When an N atom (in C6H19HfN3; bonded to H, 2 C and Hf; donating an H bond to O) of reacted Hf(NMe2)4 (split into C6H19HfN3 (with H from the slab, on Hf and O) and C2H7N (with H from the slab, with no bond to the surface)) on hydroxyl-terminated monoclinic HfO2 (-111) (terminal OH: 2.3 nm⁻², bridging OH: 2.3 nm⁻², H2O: 2.3 nm⁻²) (coverage 0.76 × 10¹⁴ cm⁻²) is calculated with HSE06 ΔSCF on r2SCAN+rVV10 geometries (remark: its lab check passed, but had no case like this; other products may be lower), the core-level N 1s binding energy (from the vacuum level of the adsorbate-free surface, calibrated to one measured line) is 404.98 eV.
When the gas-phase dissociative electron attachment e⁻ + Pd(OH)(dmap) → Pd(dmap)⁻ (rearranged) + OH (dmap: 1-dimethylamino-2-propoxo) is calculated with ωB97M-V//ωB97X-D3(BJ) (remark: not checked against measurements), the thermochemical threshold energy at 0 K is 2.08 eV.
We ran HSE06 at r2SCAN's lattice on the point defect S_Zn in zinc-blende ZnS (F-43m) (charge +2, Cs symmetry, local vibrational mode: the highest of 3 found about its light atoms, mainly a stretch of S-S) (remark: the structure may be metastable in r2SCAN; the ground state's spin is unsure; the defect has a further local mode, which wasn't calculated) and found that its harmonic wavenumber (64-site cell, one k-point) is 539 cm-1.
We ran LAK with a full core hole on r2SCAN geometries on an O atom (neighbours Ga at 1.85 Å (which has 4 O), In at 2.02 Å (5 O), Zn at 2.07 Å (4 O)) in reduced-density amorphous InGaZnO4 (ρ = 4.75 g cm⁻³) (melt-quench model no. 7, without defects, 1 eV smearing, energy calibration from the experimental ZnO peak position) (remark: such values missed their lab check; a learned potential made the glass) and found that its onset of the O K-edge absorption (where the cross-section reaches 0.25 Mb) is 531.18 eV, its centroid of the O K-edge absorption (over 528 to 548 eV) is 538.24 eV, its peak energy of the O K-edge absorption (1st of 2 peaks) is 535.5 eV and its peak energy of the O K-edge absorption (2nd of 2 peaks) is 539.3 eV.